First-principles data

| compound | case | functional | remark | distance from Ru to its nearest neighbor [Å] |
|---|---|---|---|---|
| amorphous CaMgSi₂O₆ with one added Ru atom | charge 0, mean over cells' lowest sites | r2SCAN | this method missed its lab check; a learned potential made the glass | 2.06 |